{"compound": "NaTlMg₂Cl₈", "space_group": "P2/m, no. 10", "method": "DFT-r2SCAN", "ΔEf [eV atom⁻¹]": -1.69}
{"compound": "BiFeTaO₆", "space_group": "P4₂nm, no. 102", "method": "r2SCAN+U", "ΔEf [eV atom⁻¹]": -2.05}
{"compound": "Na₂ScInO₄", "space_group": "P2/m, no. 10", "method": "DFT-r2SCAN", "ΔEf [eV atom⁻¹]": -2.48}
{"compound": "LiCaNpN₃", "space_group": "P2₁/m, no. 11", "method": "DFT-r2SCAN", "ΔEf [eV atom⁻¹]": -1.18}
{"compound": "V₇Cr", "space_group": "I4/mmm, no. 139", "method": "DFT-r2SCAN", "ΔEf [eV atom⁻¹]": 0.02}
{"compound": "CrAlGe", "space_group": "Fdd2, no. 43", "method": "DFT-r2SCAN", "ΔEf [eV atom⁻¹]": -0.05}
{"compound": "Ti₂RuCu", "space_group": "P4/mmm, no. 123", "method": "DFT-r2SCAN", "ΔEf [eV atom⁻¹]": -0.43}
{"compound": "BaPdP", "space_group": "P2₁/c, no. 14", "method": "r2SCAN+rVV10", "ΔEf [eV atom⁻¹]": -1.10}
{"compound": "Y₂Pd₄InGe₃", "space_group": "P4̄m2, no. 115", "method": "DFT-r2SCAN", "ΔEf [eV atom⁻¹]": -0.79}
{"compound": "RbSrI2Cl", "space_group": "P4/mmm", "method": "r2SCAN+rVV10", "ΔEf [eV atom⁻¹]": -2.05}
{"compound": "Sr₂Ir₃Zn₂", "space_group": "C2/m, no. 12", "method": "DFT-r2SCAN", "ΔEf [eV atom⁻¹]": -0.27}
{"compound": "KZnPuBr₆", "space_group": "P3̄1c, no. 163", "method": "r2SCAN+U", "ΔEf [eV atom⁻¹]": -1.64}
{"compound": "austinite CaZn(AsO₄)(OH)", "method": "DFT-r2SCAN", "ΔEf [eV atom⁻¹]": -1.97}
{"compound": "C₁₈H₃₀CoN₈O₁₀", "space_group": "P1̄, no. 2", "method": "r2SCAN+rVV10", "ΔEf [eV atom⁻¹]": -0.43}
{"compound": "Na2PbUF8", "space_group": "Pmmm", "method": "r2SCAN+U", "ΔEf [eV atom⁻¹]": -3.32}
{"compound": "Zr2FeIr3", "space_group": "R-3m", "method": "DFT-r2SCAN", "ΔEf [eV atom⁻¹]": -0.74}
{"compound": "Ni₃Rh₁₃", "space_group": "Amm2, no. 38", "method": "DFT-r2SCAN", "ΔEf [eV atom⁻¹]": 0.03}
{"compound": "Cs₂PdI₂Cl₂", "space_group": "Cmmm, no. 65", "method": "r2SCAN+rVV10", "ΔEf [eV atom⁻¹]": -1.41}
{"compound": "Tl₃Ce₃PaS₈", "space_group": "R3̄m, no. 166", "method": "r2SCAN+rVV10", "ΔEf [eV atom⁻¹]": -1.70}
{"compound": "CePuPS", "space_group": "R3m, no. 160", "method": "DFT-r2SCAN", "ΔEf [eV atom⁻¹]": -1.95}
{"compound": "Zr₅O₂N₅", "space_group": "C2/m, no. 12", "method": "DFT-r2SCAN", "ΔEf [eV atom⁻¹]": -2.27}
{"compound": "V₅Ru₆As", "space_group": "Immm, no. 71", "method": "DFT-r2SCAN", "ΔEf [eV atom⁻¹]": -0.31}
{"compound": "Mg(NO3)2", "space_group": "Pca21", "method": "DFT-r2SCAN", "ΔEf [eV atom⁻¹]": -0.94, "observed": "Mg(NO3)2 (Pa-3): formation enthalpy = -188.72 kcal/mol (298 K)"}
{"compound": "LiPrHf₂N₄", "space_group": "Cmcm, no. 63", "method": "DFT-r2SCAN", "ΔEf [eV atom⁻¹]": -1.71}